First-principles data

- amorphous Co-Zr-B (8 at.% Zr and 6 at.% B, balance Co): r²SCAN (remark: a learned potential made the glass; the density missed its lab check) mean coordination by solid-angle shells 12.315, mean bond length by solid-angle shells 2.53 Å
- trigonal SnAs4Se7 (P-3m1, no. 164), p-type conduction: HSE06 + spin-orbit coupling peak relaxation-time-normalized power factor at 300 K 9.8 ×10¹⁰ W/(m K² s), peak relaxation-time-normalized power factor at 600 K 14 ×10¹⁰ W/(m K² s), peak relaxation-time-normalized power factor at 900 K 21 ×10¹⁰ W/(m K² s)
- half-Heusler TiNiSb: vdW-DF2 total magnetic moment per atom 0.00 μB per atom
- monoclinic Sr6IrAu (C2/m, no. 12), 193Ir Mössbauer spectroscopy: r2SCAN+rVV10 QS(Ir) -0.20 mm/s, Vzz(Ir) -1.15 ×10²¹ V/m², EFG asymmetry parameter η at the Ir site 0.82
- cubic Cu6SnO8 (Fm-3m, no. 225): r²SCAN square root of the per-axis mean-square displacement (MSD) of Cu at 298 K 0.077 Å, square root of the per-axis mean-square displacement (MSD) of Sn at 298 K 0.063 Å, square root of the per-axis mean-square displacement (MSD) of O at 298 K 0.080 Å
- tetragonal LaCuOTe (P4/nmm, no. 129), on the r2SCAN structure: HLE17 calculated energy gap 1.14 eV [experiment: band gap 2.3 eV (ZrCuSiAs type, direct)]
- tetragonal CaCoIrB2 (I-4m2, no. 119): r²SCAN abs(CQ) for Co 1.52 MHz, highest nuclear quadrupole resonance frequency of cobalt 0.327 MHz, Vzz(Ir) 35.0 ×10²¹ V/m², EFG asymmetry parameter η at the Ir site 0.00, abs(CQ) for Ir 690 MHz, highest nuclear quadrupole resonance frequency of iridium 345 MHz
- tetragonal ScPt5Al2 (I4/mmm, no. 139): r²SCAN position of the lowest plasmon resonance 21.53 eV, spectral width of the indefinite-permittivity range 0.00 eV
- rhombohedral Cr3SnS8 (R-3m, no. 166): r2SCAN + spin-orbit coupling magnetocrystalline anisotropy coefficient 0.016 MJ/m³, MCA energy 0.0080 meV per magnetic atom
- amorphous Al0.8Hf0.2O1.6 on a 1L-WSe2 substrate: r²SCAN (remark: a learned potential made the glass; this method failed its lab check) dielectric layer mass density 4.668 g/cm³, electronic contribution to the insulator's dielectric constant 3.088
- tetragonal ZrSiO4 (I41/amd, no. 141), fluorine–fluorine defect pair (F_O–F_O): HSE06 (remark: F_O–F_O(0) is lower with its parts further apart; the host may rearrange around F_O–F_O(0)) total magnetic moment in charge state 0 0 Bohr magnetons
- Ba2Ni2Ir (R-3m): r2SCAN+rVV10 Vzz(Ir) 15.4 ×10²¹ V/m², EFG asymmetry parameter η at the Ir site 0.00, abs(CQ) for Ir 303 MHz, highest nuclear quadrupole resonance frequency of iridium 152 MHz
- monoclinic InIrF6 (C2/m, no. 12): r2SCAN+rVV10 abs(CQ) for Ir 175 MHz, highest nuclear quadrupole resonance frequency of iridium 89.6 MHz
- β-Zr2N2S: HSE06 + spin-orbit coupling Seebeck coefficient S of the undoped material at 900 K -124 uV/K
- hexagonal FeCoSi (P-62m, no. 189): r2SCAN + spin-orbit coupling magnetocrystalline anisotropy coefficient 0.71 MJ/m³, MCA energy 0.075 meV per magnetic atom, anisotropy field 1.7 T, κ (magnetic hardness) 0.89, theoretical (BH)_max 222 kJ/m³
- orthorhombic Ni6PdPt5 (Immm, no. 71): r2SCAN + spin-orbit coupling orbital magnetic moment of palladium with spins along the b axis 0.004 Bohr magnetons, palladium orbital moment m_orb for S ∥ a 0.026 Bohr magnetons
- KSr3IrO6 (R-3c): r²SCAN Vzz(Ir) -37.0 ×10²¹ V/m², EFG asymmetry parameter η at the Ir site 0.00, abs(CQ) for Ir 731 MHz, highest nuclear quadrupole resonance frequency of iridium 365 MHz
- triclinic KAlH4P4O14 (P-1, no. 2), at 300 K: r2SCAN+rVV10 frequency below which phonons contribute 90% of κL 260 cm⁻¹
- TiMnP (Pnma): r2SCAN + spin-orbit coupling orbital magnetic moment of titanium with spins along the b axis -0.013 Bohr magnetons, orbital magnetic moment of manganese with spins along the b axis 0.023 Bohr magnetons, titanium orbital moment m_orb for S ∥ a -0.013 Bohr magnetons, manganese orbital moment m_orb for S ∥ a 0.023 Bohr magnetons
- tetragonal CoNi2Pt (P4/mmm, no. 123): r2SCAN + spin-orbit coupling nickel orbital moment m_orb for S ∥ a 0.034 Bohr magnetons
- monoclinic Pd3Pt3Au2 (C2/m, no. 12): r²SCAN Vzz(Au) -2.04 ×10²¹ V/m², EFG asymmetry parameter η at the Au site 0.14, abs(CQ) for Au 26.9 MHz, highest nuclear quadrupole resonance frequency of gold 13.5 MHz
- Ti6Sb2S (P-62m): r²SCAN elastic anisotropy index Aᵁ 0.21
- CdZnTe2(001) with a ZrPt3 overlayer: r2SCAN with HSE06 band edges (remark: this method failed its lab check) barrier height ΦBn 0.91 eV, barrier height ΦBp 0.57 eV
- chalcopyrite CdSnSb2: GW (G0W0 from HSE06) calculated lowest direct bandgap 0.20 eV